* Ba₂Bi in I4/mmm, No. 139: r2SCAN+rVV10 density 6.02 g/cm³, energy above competing phases 21 meV/atom, cohesive energy 3.33 eV/atom, states at Fermi level 0.41 per eV per atom
* Ba₈Ca₇La₈Bi₈ZnO₄₈ in C2/m, No. 12: HSE06 hybrid DFT energy of formation -2.37 eV/atom
* Hf3AlC2 MAX phase in P63/mmc, interstitial N: r2SCAN meta-GGA binding energy of one added N atom 1.81 eV, volume that one added N atom takes up 0.8 Å³, change of the cell's net moment with one N atom added 0.00 μB
* Ag3PS4 in Pmn21, interstitial Co: the study of a defect in HSE06 (with r2SCAN's lattice and size correction) defect's donor level by HSE06, below the conduction-band bottom 0.86 eV, defect's acceptor level by HSE06, above the valence-band top 1.88 eV, defect's deepest level by HSE06, from the nearer band edge 0.86 eV
* ordered ZnTe₀.₇₅Se₀.₂₅ in P-43m, No. 215: r2SCAN meta-GGA density 5.55 g/cm³, energy above competing phases 18 meV/atom, cohesive energy 2.52 eV/atom
* Zr₁₆Ta₈AgC₁₆ in P-1, No. 2, no spin: r2SCAN meta-GGA energy of formation -0.72 eV/atom
* La₄Ge₂Bi in I-42d, No. 122: r2SCAN+rVV10 (remark: the magnetic order is undecided) largest atomic moment 0.06 μB, magnetisation 0.03 T, size of the spin polarisation at Fermi level 22 %, lead of parallel spins over the best other order 1 meV per magnetic atom
* Zn₃Se₂S(110) surface in Cmc2₁, No. 36: r2SCAN+rVV10 surface energy 0.54 J/m2
* Hf₁₅SiO₃₂ in P1, No. 1, neutral oxygen vacancy, O-rich: r2SCAN meta-GGA defect formation energy 6.21 eV
* La₂Pt₃Ge in Pmm2, No. 25: r2SCAN meta-GGA net moment 0.00 μB/atom
* copper(II) pyroarsenate (Cu₂As₂O₇) in C2/c, No. 15, (110) facet, slab: large: learned potential, on a structure that it relaxed and DFT didn't adsorption energy of H by a learned potential, on a structure that it relaxed and DFT didn't -0.68 eV
* MnSi₃₅C₃₆ in P3m1, No. 156: r2SCAN meta-GGA shear modulus 177 GPa, Young's modulus 421 GPa
* CsZnBr3 in C2/c: r2SCAN+rVV10 density 4.32 g/cm³, energy above competing phases 33 meV/atom, cohesive energy 2.83 eV/atom
* zinc-blende aluminium phosphide in F-43m, No. 216: GW (G₀W₀@r2SCAN) theoretical band gap 2.65 eV; vs observed: band gap = 2.45 eV (300 K, indirect)
* Mg7Pd2Ga2 in C2/m, (001) surface: r2SCAN meta-GGA work function 3.59 eV
* ZnAlAsSe in R3m, No. 160: r2SCAN+rVV10 bulk modulus 72 GPa
* Sr₃In₈Sn₃ in Immm, No. 71: r2SCAN+rVV10 volume 28.4 Å³/atom
* Ti₂NbO₅ in C2/m, No. 12: r2SCAN meta-GGA largest atomic moment 0.38 μB, magnetisation 0.00 T, size of the spin polarisation at Fermi level 0.00 %
* NaTbP2S6 in P-1: the study of doping limits (r2SCAN+rVV10, against HSE06's band edges) n-type doping limit below the conduction-band bottom 1.31 eV, p-type doping limit above the valence-band top 0.40 eV
* indium(III) phosphide (InP): r2SCAN meta-GGA theoretical band gap 1.02 eV; vs observed: band gap = 1.35 eV (300 K)
* TiNbIr2 in P4/mmm, (103) surface: r2SCAN meta-GGA surface energy 2.53 J/m2
* 2H-copper(I) gallium oxide: r2SCAN meta-GGA density 6.30 g/cm³, energy above competing phases -12 meV/atom, cohesive energy 4.61 eV/atom; vs observed: CuGaO2 (R-3m): density = 6.034 g/cm³ (X-ray)
* Zn₃InGaO₆ in R3m, No. 160: r2SCAN meta-GGA volume 11.7 Å³/atom
* TaPd3Pt4 in I4/mmm: r2SCAN meta-GGA bulk modulus 234 GPa